Calculated properties

La,Ta-codoped polar orthorhombic Hf0.5Zr0.5O2 (Pca2₁) with 12.5% La and 12.5% Ta on the cation sites, zero external stress, single Hf12Zr12La4Ta4O64 SQS cell, concerted ferroelectric switching via tetragonal geometry by r2SCAN+rVV10 (remark: the polar phase is strongly distorted) -> saddle-point volume per cation site 34.93 Å^3, theoretical band gap Eg (at the transition state) 4.22 eV
the gas-phase dissociation Si(nPr)(OMe)3 → Si(OMe)3 + nPr by r2SCAN-D4//ωB97X-D3(BJ) (remark: not checked against measurements) -> D_0 3.62 eV
amorphous Si3N4 with 4.3 NH2 and 4.3 NH per nm², reaction Mo(CO)6 → MoC6O6(NH2)* (in which the surface's Si-N bond parts, with what it took from the surface in brackets) at a full inhibitor layer of acetylacetone (enol) (bound by Hacac + NH2* → C5H7O2* + NH3; 3.4 per nm²), less one molecule per cell,, 1.16 nm² cell by ωB97M-V//r2SCAN+rVV10 (remark: not checked against measurements; its edge-sharing tetrahedra may be unusually reactive; one patch of a glass that a learned potential made; the slab has a lower form) -> final-state energy with products adsorbed, relative to reactants at infinite separation 0.16 eV
fluorinated m-ZrO2(-111) with 18.0 F/nm², reaction Zr(Me2amd)2* + 2 F* → Zr vacancy + ZrF2(Me2amd)2(g) (Me2amd = N,N'-dimethylacetamidinate) at a top Zr atom (originally bonded to already come out onto the surface, 6.4 Å from its site, and has 6 F), 1.33 nm² supercell with the surface rebuilt by HSE06-D3(BJ)//r2SCAN+rVV10 (remark: not checked against measurements; includes a rearrangement of the surface; the surface has many rebuilt forms, and lower ones may exist; the surface is metastable, as it has a lower form) -> desorption energy of the etching product 3.83 eV
disilicon dinitride oxide [Cmc2_1], complex formed by antisite oxygen on the nitrogen sublattice and a silicon monovacancy (O_N–V_Si), charge -1, atom: N with 1 N at 1.57 Å and 2 Si at 1.74 to 1.80 Å, 1.2 Å from the defect by r2SCAN ΔSCF (remark: such values missed their lab check) -> N 1s binding energy shift with respect to the pristine bulk 0.03 eV, initial-state N 1s binding-energy shift with respect to the pristine crystal 0.38 eV, final-state relaxation contribution to the N 1s BE shift from the perfect-lattice value -0.35 eV
non-crystalline HfO2 layer over a non-crystalline InGaZnO4 underlayer, mean line of the regular O atoms inside the amorphous InGaZnO4 in a stack by HSE06 ΔSCF (remark: one small model of the interface) -> ECL(O 1s) − E_VBM(a-InGaZnO4) on a binding-energy scale calibrated to one measured line 527.84 eV
sapphire (alumina), aluminum monovacancy (V_Al), charge +1, spin 1, about C1 symmetry, nucleus: Al with 6 O at 1.82 to 1.98 Å, 1.93 Å from the atom with the most spin by hybrid DFT (HSE06) (remark: the state is in doubt) -> e²qQ/h of ²⁷Al 3.19 MHz, asymmetry parameter η 0.88, Voronoi atomic spin population ρ -0.006 electrons, s-orbital spin population in the atom's PAW sphere -0.003 electrons, Np↑ − Np↓ in the atom's PAW sphere -0.004 electrons, integrated d spin density inside the atomic PAW sphere -0.001 electrons
hydroxylated m-ZrO2(-111) surface (4.5 bridging OH/nm²), reaction O-H* + Ru(EtCp)2 → O-Ru(EtCp)* + EtCpH (Ru(EtCp)2 = bis(ethylcyclopentadienyl)ruthenium) at a full inhibitor layer of 3-hexyne (bound by hexyne + H* → C6H11*; 3.0 per nm²), less one molecule per cell,, 1.33 nm² slab cell, gas phase at 10 Pa by transition-state theory on rev-vdW-DF2//r2SCAN+rVV10 (remark: not checked against measurements; the reference layer relaxed to a lower form; with estimated vibrations) -> common logarithm of the net per-site reaction rate in s⁻¹ at 150 °C, competition from other reactions ignored -22.2, common logarithm of the net per-site reaction rate in s⁻¹ at 250 °C, competition from other reactions ignored -17.0, common logarithm of the net per-site reaction rate in s⁻¹ at 350 °C, competition from other reactions ignored -13.7
gaseous VBr4⁺, cation of: vanadium tetrabromide by ωB97M-V//ωB97X-D3(BJ) -> 2S+1 (ground state) 1
Sb in place of one Si atom in the top plane of the Si-terminated tetragonal MoSi2(112) surface by BEEF-vdW on rescaled rev-vdW-DF2 geometries (remark: the same calculation in rev-vdW-DF2 missed its lab check on pure metals) -> Sb-on-Si defect formation energy E_f (chemical potentials: gas-phase SbH3 − 3/2 H2 for Sb, elemental solid for Si) -2.09 eV, E_segr from a like site at 4.4 Å depth to this site (negative if exothermic) -2.60 eV
single N-for-O substitution in an amorphous oxide with cation composition In:Ga:Zn = 3:2:1, on O site, pre-defect bond distances 1.97 Å to Ga and 2.12/2.19/2.22 Å to In by DFT (r2SCAN) (remark: a learned potential made the glass; not checked against measurements, and a related check on crystals missed; one site in one model) -> O-vacancy filling reaction energy vs. ½N2 (q_empty = 0, q_filled = -1, EF at CBM, favorable below zero) 0.57 eV, O-vacancy filling reaction energy vs. ½N2 (q_empty = +2, q_filled = -1, EF at CBM, favorable below zero) 1.06 eV
YTe2 [P4/nmm], structure optimized with r2SCAN by r2SCAN+SOC (remark: without dispersion, so weakly bound layers or chains may lie too far apart) -> ⟨vF⟩ 13.1 ×10⁵ m/s
non-crystalline HfO2 with 6.7 surface OH groups per square nanometer, reaction MoCl5 → MoCl4* + Cl* at a full inhibitor layer of aniline (bound by aniline + OH* → C6H6N* + H2O; 4.2 per nm²), less one molecule per cell,, 1.19 nm² slab cell, gas phase at 10 Pa by transition-state theory on optB88-vdW//r2SCAN+rVV10 (remark: not checked against measurements; from a constrained structure, not a true saddle; one patch of a glass that a learned potential made; with estimated vibrations) -> log k (base 10, k in s⁻¹) for the surface reaction from the adsorbed state at 400 °C 8.3
rutile TiO2 with 2 Ga for Ti and 1 O vacancy in 8 formula units, lowest arrangement found, (101) film clamped to the lattice of RuO2, space group P1, the ideal rutile cell's axes by PBEsol on r2SCAN+rVV10 geometries (remark: this method missed its lab check; for one orientation of the dopants) -> ε∞,aa 6.28, high-frequency relative permittivity ε∞ in the b direction 6.07, optical-frequency dielectric constant for E ∥ c 7.01
silicon [Fd-3m], Na interstitial at the (111) ISF, charge state +1 by r2SCAN (VASP) (remark: not checked against measurements) -> E_seg at the most favorable fault site, negative for attraction to the fault -0.730 eV
electron-impact cracking of CoBr2 gas to CoBr⁺ + Br + 2e⁻ by B2GP-PLYP-D3(BJ)//ωB97X-D3(BJ) (remark: not checked against measurements) -> Eth (thermochemical, 0 K) 12.13 eV